Computed values

When ordered AlP₀.₅As₀.₅ [P3m1] (under 2 GPa) is calculated with GLLB-SC, the calculated min. direct gap is 3.408 eV.
We ran HSE06 on Cs3F2Br [P-3m1] (-4.5% biaxial strain in the (10-10) plane, other dimensions held) and found that its calculated min. direct gap is 5.742 eV.
When AlB2N3 [Imm2] (at 20 GPa) is calculated with HSE06, the calculated min. direct gap is 4.815 eV.
When PbCaSr₂Te₄ [P2/m] (+1.5% uniaxial deformation along [001]) is calculated with BEEF-vdW, the calculated min. direct gap is 2.227 eV.
We ran r2SCAN on ScSr₂PO₆ [I4/mmm] (constrained to the Sr₂ScSbO₆ lattice) and found that its calculated min. direct gap is 3.519 eV.
We ran HSEsol on NaF₂ [C2/m] and found that its calculated min. direct gap is 2.292 eV.
We ran evGW0@r²SCAN on Mg₆SO₃Se₂ [P1] (under 6 GPa) and found that its calculated min. direct gap is 4.955 eV.
We ran LDA on Li4AgCl5 [R3m] (-1% uniaxial strain along [1-100]) and found that its calculated min. direct gap is 2.509 eV.